Calculated properties

Formula  System  Functional  Remark  Result
process POI(g) + e⁻ → PI(g) + O⁺(g) + 2e⁻  -  r2SCAN-D4//ωB97X-D3(BJ)  not checked against measurements  thermochemical onset at 0 K 19.91 eV
3-layer stack of MoSi2N4 in AbBcBbA BcCaCcB CaAbAaC stacking  stacking order: bottom → top, anions: uppercase  DFT-LDA  not checked against measurements  calculated band-gap energy 1.46 eV